Simulation summary

1. Nb2Ta [C2/m]: MS1 density of states within about 0.2 eV of the Fermi level 1.411 states/eV per atom, mean Fermi velocity 4.776 10⁵ m/s
2. SnWS3Se [P3m1]: rev-vdW-DF2 computed band gap 0.00 eV
3. Ga₂STe₂ [Cm]: HSE06 computed band gap 2.36 eV
4. InZnIrZr [F4̄3m], -1% uniaxial strain parallel to [110]: HSE06 (remark: doubtful: differences from other cells or methods may come from unequal k-meshes, smearings or other settings; without LO-TO splitting) highest zone-center phonon frequency 203 cm-1
5. GaNiPdHf [F4̄3m]: HISS density of states within about 0.2 eV of the Fermi level 0.437 states/eV per atom, mean Fermi velocity 5.115 10⁵ m/s
6. FeSi2 [P4/mmm], +1% uniaxial strain along [001]: vdW-DF3-opt1 lowest optical phonon at the zone centre (negative if imaginary) 223.0 cm⁻¹
7. MnFeGa2 [Fm-3m], on the lattice of MnFeAl2: HSE06 density of states within about 0.2 eV of the Fermi level 0.298 states/eV per atom, spin polarisation near the Fermi level -25.78 %, largest spin moment on one atom 3.976 μB
8. ZnAg₂SiSe₂S₂ [C2]: MS-PBEl mean electron effective mass 0.17 m_e